DFT results

[PBEsol interface line-up with HSE06 oxide band edges] TiC on 2.9 nm HfO2 and 0.4 nm SiO2, oxygen plane with 3 N, contact plane with 4 Ga, second plane with 3 B: metal gate EWF = 4.61 eV
[r²SCAN] K2Pd3As (01-12) [R-3m]: work function Φ = 2.71 eV
[our DFT code (r2SCAN)] 4H-SiC crystal grown at 1425 °C (anion share 0.8) with Sc incorporated at 10^17 cm⁻³ (remark: in holes, at the solubility limit): log10 doping limit (cm⁻³) = 14.47
[our DFT code (PBEsol)] Si: the Si(001) surface with 1 F, 1 Si and 1 H added, structure 9815a5: energy relative to the initial configuration = -0.29 eV
[r²SCAN] Ni2Si (102) [Pnma], non-spin-polarized: surface energy = 2.17 J m-2
[r²SCAN] Mg4PdPt4 (109) [I4/mmm]: work function Φ = 4.45 eV
[r2SCAN+rVV10] Y3ScH (100) [Pm-3m]: surface energy = 1.15 J m-2
[our DFT code (r2SCAN)] InSe:Cd ([Cd] = 10^17.5 cm⁻³, growth temperature 600 °C, anion share 0): decimal logarithm of the hole number density per cubic centimetre = 6.584, acceptor depth = 0.0587 eV, common logarithm of the compensating charge per cubic centimetre = 17.76, chemical-potential supersaturation = -0.172 eV
[HSE06] SnIF [Pnma]: calculated bandgap energy = 3.36 eV
[r²SCAN] DyMgNi4 [F-43m]: mass density = 8.45 g/cm^3, energy above the convex hull of competing phases = -40 meV atom⁻¹, DOS(E_F) = 0.57 per eV per atom
[VASP (PBEsol with hybrid band edges)] WSe2:Nb ([Nb] = 10^18.5 cm⁻³, growth temperature 650 °C, anion share 0.3): decimal logarithm of the hole number density per cubic centimetre = 17.77, chemical-potential supersaturation = -0.746 eV
[r2SCAN+rVV10] Li2TiF6 [P-31m]: DOS effective mass of electrons m_de = 28.35 m_0, smallest principal value of the conduction-band effective mass tensor = 18.72 m_0, maximum directional electron effective mass = 25.76 m_0, energy of the next band above the CBM at the same k-point, relative to the CBM = 0.09 eV, m*_DOS,h = 7.78 m_0, effective hole mass m_h* along the direction of smallest mass = 1.81 m_0
[r2SCAN+rVV10] CuGeI3 [P-3m1]: V/N = 31.7 Å3/atom
[r2SCAN+U] Ba2CeNiO6 [Fm-3m]: net magnetic moment μ = 0.00 Bohr magnetons per atom
[HSE06] wurtzite-derived BeCN2: calculated smallest direct band-gap energy E_g,dir = 7.18 eV
[the study of a defect (r2SCAN, against HSE06's band edges, with one trapped carrier's self-interaction removed)] Mg10Os4SiH24 [I4/m], point defect Li(Mg): defect formation energy at mid-gap under the most favorable growth conditions = 0.48 eV
[HSE06] PbSbF9 [C2/c]: calculated smallest direct band-gap energy E_g,dir = 2.32 eV
[r²SCAN] NbOsP [Pnma]: net magnetic moment μ = 0.00 Bohr magnetons per atom
[PBE] rock-salt YS [Fm-3m]: formation energy = -2.03 eV atom⁻¹
[PBE] cubic Laves phase SrAl2: V/N = 23.7 Å3/atom
[DD-r2SCANH with spin-orbit coupling] Li5AgO3 [C2/m]: DD-r2SCANH minimum direct gap minus fundamental gap = 0.06 eV
[r²SCAN] SrCaPd2 [Fm-3m]: net magnetic moment μ = 0.00 Bohr magnetons per atom
[r²SCAN] Zr3N4 [C2/m]: formation energy = -1.79 eV atom⁻¹
[PBE] Cs2Pt3Pb5 [R-3m]: net magnetic moment μ = 0.00 Bohr magnetons per atom